{"formula": "CaTiO3", "sg": "Imma", "xc": "PBE", "remark": "doubtful", "electron effective mass m* [m_e]": 0.77}
{"formula": "Ta3Fe3S8", "sg": "R-3m", "case": "on the lattice of Ru3Fe3S8", "xc": "PBE", "remark": "doubtful", "computed band-gap energy [eV]": 0.00}
{"formula": "BaPbTi2O6", "sg": "Amm2", "case": "-1.6% uniaxial strain along [001]", "xc": "PBEsol", "electron effective mass m* [m_e]": 0.71}
{"formula": "Pb3Ba", "sg": "R-3m", "case": "-2% uniaxial strain along [0001]", "xc": "PBE+D3(BJ)", "density of states N(E) averaged over approximately E_F ± 0.4 eV [states/eV per atom]": 0.478, "strain energy [meV atom⁻¹]": 2.455, "uniaxial tensile stress (negative in compression) [GPa]": -1.170}
{"formula": "Hf2N2Te", "sg": "P-3m1", "xc": "r²SCAN", "bulk elastic modulus [GPa]": 153}
{"formula": "Ca4PdO6", "sg": "R-3c", "case": "-2.4% biaxial strain in the (0001) plane", "xc": "LAK", "cell volume per atom [Å³ per atom]": 12.6}
{"formula": "cadmium silicon diarsenide", "sg": "R3m", "case": "-1.2% biaxial strain in the (0001) plane", "xc": "SCAN", "density of states N(E) averaged over approximately E_F ± 0.2 eV [states/eV per atom]": 0.269}
{"formula": "AlSc2Y3N6", "sg": "P3m1", "xc": "PBEsol", "remark": "doubtful: the gap is so narrow that the bands may be crossed or inverted", "computed band-gap energy [eV]": 0.13}
{"formula": "SnHfSSe3", "sg": "P3m1", "case": "at 4.5 GPa", "xc": "PET-OMat-S+D3(BJ) (machine-learned potential)", "softest optical mode frequency at q = 0 (negative if unstable) [cm⁻¹]": 40.17}
{"formula": "GaRu2EuAs", "sg": "I4mm", "case": "-0.75% biaxial strain in the (001) plane", "xc": "MACE-MPA-0 (machine-learned potential)", "cell volume per atom [Å³ per atom]": 18.9}
{"formula": "ordered Si2.5Ge0.5N4", "sg": "Pm", "case": "-0.75% biaxial strain in the (001) plane", "xc": "PBE", "maximum first-shell Si–neighbour separation r_max [Å]": 1.764, "strain along the (001) plane normal [%]": 0.537}
{"formula": "ordered In0.75Ga0.25P", "sg": "P-4m2", "case": "-1.6% biaxial strain in the (001) plane", "xc": "MACE-MPA-0+D3(BJ) (machine-learned potential)", "softest optical mode frequency at q = 0 (negative if unstable) [cm⁻¹]": 58.44}